Compound	Case	Functional	Remark	log₁₀ of the forward rate constant k$_f$ (s⁻¹) at 200 °C	log₁₀ of the forward rate constant k$_f$ (s⁻¹) at 300 °C	log₁₀ of the forward rate constant k$_f$ (s⁻¹) at 400 °C	log10 of the backward rate constant in site⁻¹ s⁻¹ at 300 °C and unit coverages
the reaction Ru(dmbd)(CO)* → Ru(CO)* + dmbd* on Ru(10-15)	dmbd: 2,3-dimethylbutadiene	harmonic transition-state theory on rev-vdW-DF2	this method missed its lab check on barriers; the saddle has no imaginary mode on a rigid slab; the barrier may be too low, as DFT didn't follow the whole path	8.6	9.4	10.0	6.4